Simulation summary

[r2SCAN+rVV10 with HSE06 band edges] 1T-hafnium(IV) sulfide [P-3m1], B on the S site (B_S), chemical potentials referenced to the elemental phases (remark: not checked against measurements): formation energy for E_F in the middle of the band gap = 5.01 eV, favoured charge state with the Fermi energy at the middle of the band gap = 3 e
[HSE06 ΔSCF on r2SCAN geometries] amorphous oxide with a metal composition of In:Ga:Zn = 2:1:2, In atom (with a share of the trapped electrons; neighbours O at 2.07, 2.22, 2.27 and 2.46 Å; nearest metal In at 2.87 Å; 2.97 Å from the defect) at interstitial H (charge -1; as a hydroxyl; nearest metals Zn at 2.5 Å, In at 2.8 Å, In at 3.0 Å, In at 3.1 Å and Zn at 3.2 Å) (remark: not checked against measurements; a learned potential made the glass; metals trap two of the electrons, and in HSE06 such forms are almost never as stable as charge +1; without the cell's charged background, about 0.2 eV higher per unit of positive charge): In 3d XPS binding energy shift vs. the mean over In atoms in the defect-free film = -0.43 eV
[PW6B95-D3(BJ)//ωB97X-D3(BJ)] the product complex of the gas-phase ligand exchange Ni(CH2CHCH2)Cp + SiH2I2 → NiCpI + SiH2ICH2CHCH2, singlet (remark: not checked against measurements): H − H(separated reactants) at 298 K = -63.9 kJ/mol
[DFT-PBEsol] hydroxyl-covered monoclinic HfO2(001) with 7.6 bridged OH groups per nm², band of the O-H stretch of weakly hydrogen-bonded OH bonded to two Hf (one mode per cell) at the reacting site before the step O-H* + O-HfCl3* → (O)2HfCl2* + HCl (earlier: HfCl4 binds at O-H and loses Cl as HCl; one surface proton had also moved), cell covering 1.1 square nanometres (remark: such values missed their lab check in r2SCAN+rVV10): harm. freq. = 3583 cm⁻¹
[rev-vdW-DF2] surface dissociation step CN(ad) → C(ad) + N(ad) on RuAl(110), Al/Ru termination (remark: the surface itself rearranges): length of the breaking C-N bond in the transition state = 1.74 angstrom, magnitude of the TS imaginary frequency with the slab atoms held fixed = 299 cm⁻¹, q_ads(TS), net Bader charge = -2.20 e, ZPVE correction to the forward barrier height = -0.04 eV
[HISS] 4H-carborundum, Mg–Si defect pair (Mg_Si–Si_C), C(k) and Si(k) sites, spin moment 1 μB in the +1 charge state and 0 μB in the 0 charge state, with the +1 state in a metastable geometry (remark: one charge is never the lowest (negative U); such values missed their lab check): emission FWHM at 0 K for electron capture in charge state +1 = 0.33 eV
[r2SCAN+rVV10] bare Ru(0001), loss peak (mostly the antisymmetric C-H stretch of CH3 bonded to C) in the infrared difference spectrum (after less before, reacting groups only, field normal to the surface, 20 cm-1 line width) of the step ZnEt* → Zn* + Et* (earlier: ZnEt2 dissociates at its bond to Et), 1.0 nm² cell (remark: not checked against measurements; the product may have lower forms): loss of infrared intensity per cell, expressed as that of a single line of equal height = 20 km/mol
[HISS] near-interface Ga_As in the pseudomorphic In0.5Ga0.5As/InP(001) heterostructure, 6.7 Å into In0.5Ga0.5As from interface no. 1, site having 2 Ga and 2 In atoms as bonding partners (remark: one site in one model; shallow levels aren't counted): thermodynamically stable charge state for E_F at the In0.5Ga0.5As valence band maximum = 0.00 e, stable charge state at the CBM of In0.5Ga0.5As = -1 e
[DFT-r2SCAN] Ni2Si [Pnma], Y migration by the vacancy mechanism, on Ni's site, paired with a vacancy of Ni, axes b < a < c (remark: not checked against measurements; the host rearranges differently round the pair and the lone vacancy): vacancy–solute binding energy, positive for attraction = 0.58 eV
[r2SCAN+rVV10] hydroxyl-covered wurtzite-type ZnO(0001) bearing 5.6 bridge-bonded OH groups per square nanometer, surface Zn atom (bonded to 4 O; 1.3 Å below the adsorbate-free surface's top heavy atom; one of 2 alike) beside intact adsorbed Cl2, surface coverage 0.92 nm⁻² (remark: the slab has an unscreened polarization field; partly dissociated, with a bond stretched by over 18%; at best metastable, as a reacted form is lower; a bond of the surface opens): shortest Zn–O bond length = 1.97 angstrom, longest Zn–O bond length = 2.21 angstrom
[rev-vdW-DF2] (101)-oriented α-cristobalite SiO2 with 2.4 O–TMS and 2.4 OH surface groups per 100 Å², band of the bend of OH bonded to Si (mixed with the rock of CH3 bonded to Si; 2 modes per cell), cell covering 1.6 square nanometres (remark: such values missed their lab check in r2SCAN+rVV10; one of several forms of this termination; less sure, as it couples to atoms that were held): intensity-weighted ⟨ν̃_harm⟩ = 829 cm⁻¹
[HSE06//r2SCAN+rVV10] β-Si3N4(0001) with 6.0 NH2 and 6.0 NH per nm², after adsorbing 5.3 HF per nm², 1.50 nm² cell: shift of the vacuum level from the unmodified surface, relative to the potential deep in the slab = 0.50 eV
[DFT-r2SCAN] cubic diamond (carbon), N–Sn defect pair (N_C–Sn_C), most stable configuration of each charge state: minimum principal component of the elastic dipole tensor, charge state -1, Fermi level at the valence band maximum (positive for expansion) = 28.5 eV, intermediate principal component of the defect elastic dipole in charge state -1, Fermi energy at the valence-band maximum, positive for a defect that expands the host = 48.8 eV, maximum principal elastic dipole, charge -1, E_F − E_VBM = 0 (positive for expansion) = 82.1 eV
[r2SCAN+rVV10 with HSE06 band edges] Mg3CdTe4 [P-43m], Cr on Cd's site, an ordered alloy (remark: such peaks were too low in GaN; this method missed its lab check on levels): peak photon energy emitted if hole capture by the -1 charge state is radiative = 1.62 eV
[rev-vdW-DF2] substitutional Ir impurity at a lattice site 5.2 Å beneath the (110) surface of Rh: height of the iridium atom over the uppermost atoms of the pristine surface = -5.22 angstrom, shift of Ir from its lattice site = 0.01 angstrom, Ir–Rh nearest-neighbour distance = 2.64 angstrom, Bader charge on Ir = -0.10 e, maximum relaxation distance of any host atom = 0.01 angstrom
[r2SCAN+rVV10] bare α-Al2O3(0001), Si atom (bonded to 2 F, and to O of the surface) of intact adsorbed SiF2, coverage 0.73 per nm² (remark: partly dissociated, with a bond stretched by over 18%; at best metastable, as a reacted form is lower): shortest Si–F bond length = 1.61 angstrom, longest Si–F bond length = 1.89 angstrom, d(Si–O_surf) = 1.77 angstrom, height relative to the topmost heavy atom of the surface before adsorption = 1.7 angstrom
[ωB97M-V/SMD//B3LYP-D4] the aqueous cleavage of the Zn-Te bond of Zn(OH)(H2O)2-TeH (a cluster model of ZnTe) by acid hydrolysis with H3O⁺, 3 further explicit waters, etchant at 1 mol/L, hydrolysis (remark: this method missed its lab check; includes the metal's uptake of water; the metal may hold too few waters): reactant complex (RC) electronic energy relative to infinitely separated reactants = -127.6 kJ/mol, E_el(TS) − ΣE_el(isolated reactants) for Zn–Te cleavage = -81.4 kJ/mol, electronic energy of the post-reaction complex with respect to the separated reactants = -94.7 kJ/mol
[r2SCAN+rVV10] Co on Zr's site in free-standing monolayer 1T-ZrSe2: preferred charge state when the Fermi level lies at the middle of the band gap = -1 e
[dielectric-dependent r2SCAN hybrid on r2SCAN geometries] aluminium antimonide (AlSb) [F-43m], substitutional Au on the Al site at the Sb-core 90° Shockley partial, Burgers vector 1/6⟨112⟩, line along ⟨110⟩, glide plane (111), core structure: glide set, with the double-period reconstruction, one defect per 17.5 Å of line (remark: the same calculation in r2SCAN missed its lab check in Si; includes the potential of a charged line, which depends on the cell): binding energy to the dislocation in charge state -2 (positive = attractive) = 1.24 eV
[HSE06 ΔSCF on r2SCAN+rVV10 geometries] hydroxylated hexagonal La2O3(0001), with 10.0 OH per nm², surface O atom (bonded to H and La, and to Ta of the adsorbate; donating an H bond to O; 0.3 Å above the adsorbate-free surface's top heavy atom) beside the adsorbed product of the step O-Ta(NMe2)4* + H2O → O-Ta(NMe2)3(OH)* + HNMe2 (earlier: Ta(NMe2)5 binds at O-H and loses NMe2 as HNMe2), coverage 0.83 per nm² (remark: its lab check passed, but had no case like this; one of several forms of this termination; the surface is metastable, as it has a lower form; the substrate's O line converged slowly; the product may have lower forms; a little less sure, as it converged slowly): ΔBE(O 1s) vs. the substrate peak = 2.29 eV
[PBE0-D3(BJ)//ωB97X-D3(BJ)] gas-phase dissociative electron attachment e⁻ + NbCl5(SMe2) → NbCl4(SMe2) + Cl⁻ (remark: not checked against measurements): reaction threshold energy from thermochemistry at 0 K = -0.67 eV
[PBEsol on r2SCAN geometries] intermetallic OsAl [Pm-3m], La diffusion via vacancies, from substitutional La on the Os sublattice plus an Os vacancy, the most stable pair having La on an Al site (remark: not checked against measurements; an upper bound; activation energies built on it missed their lab check): E_m (3D) = 3.18 eV, energy of the highest solute–vacancy exchange transition state above the lowest-energy solute–vacancy pair = 1.10 eV
[rev-vdW-DF2] the reaction CH2CHCHCH2* + O* → CH2CHCHCH* + OH* on Ir(100) (remark: not checked against measurements): reaction energy with each species adsorbed separately = -0.32 eV
[HSE06 on r2SCAN geometries] amorphous oxide with a metal composition of In:Ga:Zn = 2:3:1, O atom (bonded to 1 In and 2 Ga; 2.98 Å from the defect) at an O vacancy (charge 0; the missing O was bonded to 1 In and 2 Ga; nearest metals Ga at 1.7 Å, Ga at 1.8 Å, In at 2.6 Å, In at 3.2 Å and Zn at 3.5 Å) (remark: such values missed their lab check; a learned potential made the glass): ¹⁷O quadrupolar coupling constant C_Q = 4.41 MHz